Computed values

Rb3P2Cl9 (space group P-3m1) | r²SCAN+rVV10 | electrons per atom (filled shells, Rb 4p): 6.0 | band centre from the valence band top (filled shells, Rb 4p): -10.41 eV | electrons per atom (filled shells, P 3p): 2.3 | electrons per atom (filled shells, Cl 3p): 5.4 | band centre from the valence band top (filled shells, Cl 3p): -3.34 eV